First-principles data

B3LYP-D4/C-PCM with no outer waters gives [Ti(C<sub>6</sub>H<sub>6</sub>O<sub>7</sub>)(OH)(H<sub>2</sub>O)<sub>2</sub>] in water (distorted octahedral, doublet, ligand bound by 1 alcohol OH and 2 carboxyl O, protonated at carboxyl O and coordinated alcohol O; ligand, in any protonation state: citrate) a d<sub>min</sub>(Ti–O_carboxyl) of 2.021 Å, a Ti–O(ligand carboxyl) bond length (max.) of 2.075 Å, a bond length from Ti to the ligand's alcohol OH of 2.225 Å, a Ti–O distance to the hydroxido ligand of 1.844 Å, a r<sub>min</sub>(Ti–O<sub>water</sub>) of 2.125 Å and a length of the longest titanium–water bond of 2.146 Å.